Simulation summary

r2SCAN meta-GGA predicts that tetragonal AlPd2Ti2Sb [#122] has an Al quadrupolar coupling magnitude of 0.841 MHz, a highest zero-field quadrupole resonance frequency of the Al nuclei of 0.252 MHz, an EFG tensor eigenvalue Vzz for Sb of 1.17 ×10²¹ V/m², a η of the EFG at Sb of 0.00, a Sb quadrupolar coupling magnitude of 15.4 MHz and a highest zero-field quadrupole resonance frequency of the Sb nuclei of 4.61 MHz.

r²SCAN+U gives triclinic UPbLi2Cl8 [#2] a volume per atom of 28.8 Å³/atom.

r2SCAN meta-GGA predicts that orthorhombic CoSc2P [#38] has an average net Bader charge per Sc atom of 1.53 e, an average net Bader charge per Co atom of -1.32 e and an average net Bader charge per P atom of -1.73 e.

r2SCAN meta-GGA predicts that monoclinic CrSc2C2 [#12] has an average net Bader charge per Sc atom of 1.65 e, an average net Bader charge per Cr atom of 0.56 e and an average net Bader charge per C atom of -1.93 e.